According to r²SCAN+rVV10, the reaction [C2H3O2]* + HfCp2Cl2 → Cl* + [C2H3O2]Hf(C5H5)2Cl* (HfCp2Cl2 = dichlorobis(cyclopentadienyl)hafnium) at a full inhibitor layer of acetic acid (bound by AcOH → C2H3O2* + ½ H2; 6.7 per nm²) on bare Cu(111) slab (simulation cell cross-section 1.48 nm²) (remark: not checked against measurements; a surface atom is drawn up, over an unknown barrier) has a reaction energy to the adsorbed products, relative to the separated reactants of 0.71 eV. According to rev-vdW-DF2, the reaction Rh(C2H4)2(Cp)* + H* → Rh(C2H4)2* + CpH* on Rh(111) (remark: this method puts whole depositions too far uphill) has an energy of reaction with all species adsorbed separately of -1.26 eV. According to RPBE//rev-vdW-DF2, the reaction CHNC(CH3)NC* + O* → CNC(CH3)NC* + OH* on Ni(111) (remark: not checked against measurements) has an energy of reaction with all species adsorbed separately of -0.67 eV. At the r²SCAN+rVV10 level, the etch step *OH + *OH → *O + H2O(g) (H2O forming from OH and a neighbouring OH; once the site has reacted with 2 HCl) on bare a-HfO2 (1.19 nm^2 surface supercell) (remark: not checked against measurements; one patch of a glass that a learned potential made; the initial surface may have a lower form) shows an overall reaction energy to the desorbed products of 2.15 eV and a ΔE_rxn (to adsorbed products) of 0.83 eV. At the optB88-vdW//rev-vdW-DF2 level, MoH* → Mo* + H* on Si-terminated tetragonal MoSi2(112) (remark: this method puts whole depositions too far uphill) shows an energy of reaction with all species adsorbed separately of -0.14 eV. According to RPBE//rev-vdW-DF2, CH3OH(a) → CH3O(a) + H(a) on the Ir(111) surface with a preadsorbed fluorine density of 13.6 atoms/nm² (cell cross-section 1.03 nm^2) (remark: not checked against measurements) has an energy of reaction with all species adsorbed separately of 1.25 eV. According to rev-vdW-DF2, the Langmuir–Hinshelwood step Al(CH3)2* + WOCl4* → Al(CH3)2Cl* + WOCl3* on W(110) (remark: this method puts whole depositions too far uphill) has an energy of reaction with all species adsorbed separately of -0.88 eV. According to r²SCAN+rVV10, the reaction [C4H10O3P]* + Ru(PhEt)(Et-chd) → [C4H10O3P]Ru(PhEt)* + Et-chd (Ru(PhEt)(Et-chd) = (1-ethyl-1,4-cyclohexadiene)(ethylbenzene)ruthenium) at a full inhibitor layer of butylphosphonic acid (bound by BuPO3H2 + OH* → PC4H10O3* + H2O; 3.4 per nm²) on amorphous SiO2 with 4.1 OH per nm² (1.45 nm² cell) (remark: not checked against measurements; one patch of a glass that a learned potential made; the slab has a lower form) has an energy of the separated products relative to the separated reactants of 2.77 eV. At the RPBE//rev-vdW-DF2 level, the reaction Ru(C2H5)* + O* → Ru(C2H4)* + OH* on Ru(10-11) (remark: this method puts whole depositions too far uphill) shows an energy of reaction with all species adsorbed separately of 0.50 eV. At the optB88-vdW//r²SCAN+rVV10 level, the reaction Mo(MeCp)(CO)2(NO) → Mo(MeCp)(CO)(NO)* + CO (Mo(MeCp)(CO)2(NO) = dicarbonyl(methylcyclopentadienyl)(nitrosyl)molybdenum) at a full inhibitor layer of aniline (bound by aniline + OH* → C6H6N* + H2O; 4.5 per nm²), less one molecule per cell, on non-crystalline Al2O3 with 7.2 surface OH groups per square nanometer (simulation cell cross-section 1.11 nm²) (remark: not checked against measurements; one patch of a glass that a learned potential made; the slab has a lower form) shows an energy of the separated products relative to the separated reactants of 1.82 eV. At the RPBE//rev-vdW-DF2 level, CH3C(CH)NCHCHNC(CH3)CH3* → CH3C(CH)NCHCHNC(CH2)CH3* + H* on Al/Ni-terminated NiAl(110) (remark: not checked against measurements) shows an energy of reaction with all species adsorbed separately of 0.44 eV. At the r²SCAN+rVV10//rev-vdW-DF2 level, the dissociation of adsorbed NH3 into adsorbed NH2 and H on Mo(110) with 1.7 preadsorbed ethylbenzene molecules per nm² (1.75 nm² cell, PhEt: ethylbenzene) (remark: not checked against measurements; the search may have missed a lower arrangement of the layer) shows an energy of reaction with all species adsorbed separately of -1.07 eV.